Sb2S3 (antimony trisulfide), 2D sheet
functional: SCAN
electron affinity χ: 4.3 eV

ZrPtGe (zirconium platinum germanide) (F-43m, no. 216), (110) face, 10.8 Å thick
functional: DFT (PBE)
electron affinity χ: 3.8 eV

ordered W0.5Mo0.5Se1.5Te0.5 (C2/m, no. 12), 2D sheet, 2L
functional: r²SCAN+D3(BJ)
electron affinity χ: 3.7 eV

YAlO3 (yttrium orthoaluminate) (R-3c, no. 167), (11-20) face, 10.6 Å thick
functional: HSEsol
electron affinity χ: 2.1 eV

CdCl2, Sb substituting for Cd in a sheet, 25% Sb
functional: DFT-LDA
electron affinity χ: 5.0 eV

Ge4H, sheet
functional: DFT-LDA
electron affinity χ: 4.3 eV

LaLuO3 (lanthanum lutetium oxide) (P3m1, no. 156), (11-20) face, 7.5 Å thick
functional: DFT (PBE)
electron affinity χ: 1.4 eV

HfVO4 (hafnium vanadium oxide) (Cmmm, no. 65), (100) face, 13.1 Å thick
functional: DFT (PBE)
electron affinity χ: 6.2 eV

Ga2O3 (gallium oxide), (100) thin film, about 12 Å thick, with indium in place of the outermost gallium
functional: DFT-LDA
electron affinity χ: 5.0 eV

sylvite (potassium chloride), (001) face, 12.5 Å thick
functional: r2SCAN meta-GGA
electron affinity χ: 0.7 eV
experiment: KCl (Fm-3m): electron affinity = 0.413 eV

GaP (gallium phosphide), (110) thin film, ≈10-Å-thick layer
functional: PBE+D3(BJ)
electron affinity χ: 4.3 eV

wurtzite MgO (P63mc), (10-10) surface, 11.4 Å film
functional: DFT (PBEsol)
electron affinity χ: 2.6 eV
experiment: MgO (Fm-3m): electron affinity = 1.2 eV

ordered Cd0.5Mg0.5S0.5Se0.5 (11-20) (R3m, no. 160), 6.3 Å thick
functional: DFT (PBE)
electron affinity χ: 3.8 eV

ordered Hf0.5Ti0.5O2 (010) (P21/m, no. 11), 3.6 Å thick
functional: DFT (PBE)
remark: doubtful: the cells may differ in a second way, such as a distortion that only some of them made, so their differences needn't come from the stated change
electron affinity χ: 4.1 eV

ZnSe (zinc selenide), (11-20) thin film, about 8 Å thick, with tellurium in place of the outermost selenium
functional: DFT (PBE)
electron affinity χ: 3.4 eV

Al3PAsSb (010) (Cm, no. 8), 8.2 Å thick
functional: r2SCAN meta-GGA
electron affinity χ: 4.2 eV

PbCdTe2 (lead cadmium telluride) (R3m, no. 160), 2D sheet, 2L
functional: HSE06@PBE
remark: doubtful: the k-mesh, or the interpolation on it, may be too coarse
electron affinity χ: 4.4 eV

ordered In0.5Ga0.5Te, 2D sheet
functional: DFT (PBE)
electron affinity χ: 3.9 eV

hexagonal sodium bismuthide (0001) (P63/mmc, no. 194), 14.4 Å thick
functional: DFT (PBEsol)
electron affinity χ: 2.8 eV

InGaAl2N4 (I-4), (100) surface, 4.6 Å film
functional: r²SCAN+D3(BJ)-ATM
electron affinity χ: 3.4 eV

chalcopyrite copper indium sulfide (110), 5.8 Å thick
functional: DFT (PBEsol)
electron affinity χ: 4.3 eV
experiment: CuInS2 (chalcopyrite, I-42d): electron affinity = 4.04 eV

CaMg2Sb2 (P-3m1), (10-11) surface, 7.1 Å film
functional: DFT (PBEsol)
electron affinity χ: 3.8 eV

ordered In0.75Al0.25P (11-20) (P3m1, no. 156), 10.2 Å thick
functional: HSE06@PBE
electron affinity χ: 3.6 eV

2H-tungsten ditelluride, 2D sheet, 4L
functional: DFT-LDA
electron affinity χ: 4.0 eV

lonsdaleite (C) (P63/mmc), (10-10) surface, 6.5 Å film, hydrogen-capped
functional: DFT (PBEsol)
electron affinity χ: 0.9 eV

Al2SiO5 (001) (Cmcm, no. 63), 13.6 Å thick
functional: DFT (PBEsol)
electron affinity χ: 3.0 eV

Li3Al2GaO6 (lithium aluminum gallium oxide) (C2/m, no. 12), (010) face, 12.8 Å thick
functional: DFT (PBEsol)
electron affinity χ: 2.6 eV

CaF2 (Fm-3m), (111) surface, 12.5 Å film
functional: HSE06 hybrid DFT
electron affinity χ: 1.1 eV

BN (boron nitride) (P-6m2, no. 187), 2D sheet, 2L
functional: HSE06 hybrid DFT
remark: doubtful
electron affinity χ: 1.0 eV
experiment: BN (cubic, F-43m): electron affinity = -0.3 eV

BaSnS2, (010) film, about 12 Å thick, with Pb for the outermost Ba
functional: DFT (PBE)
electron affinity χ: 3.1 eV

Na4H3F (P4/mmm), (110) surface, 9.6 Å film
functional: HSE06@PBE
electron affinity χ: 0.8 eV

Ge7C (11-20) (P3m1, no. 156), 3.8 Å thick
functional: DFT (PBEsol)
electron affinity χ: 4.4 eV